Cs2NaScF6 (Fm-3m): calculated and measured properties

Lattice constant a: calculated: DFT-LDA 8.584 Å | experiment: 8.853 Å (cubic, perovskite-related)